compound & symmetry & method & remark & E$_{mix}$ (ref. Ba$_{2}$CaSnSe$_{4}$ and Ba$_{2}$CaSnS$_{4}$, both P2/m) [meV per atom] \\
\hline
Ba2CaSnSeS3 & Pm & TPSS & doubtful: it includes the strain energy of another functional's geometry & 6.446 \\